First-principles data

1. unsupported (100) thin film of fluorite-structured CeO2 (Fm-3m) with 6 cation layers, at -2% biaxial strain, bare: r2SCAN+rVV10 (remark: not checked against measurements) in-plane normal stress of the equally strained bulk along the 5.32 Å lattice vector (positive in tension) -8.69 GPa, in-plane stress perpendicular to the 5.32 Å cell edge in the bulk crystal at the same strain (tensile positive) -8.69 GPa, bulk shear stress magnitude τ at the same strain (in-plane, along the 5.32 Å cell edge) 0.00 GPa, surface excess stress parallel to the cell edge of length 5.32 Å (positive values indicate tension) 2.28 N/m, in-plane surface stress normal to the 5.32 Å lattice vector (positive = tensile) 2.28 N/m, magnitude of the shear component of the surface stress along the 5.32 Å axis 3.82 N/m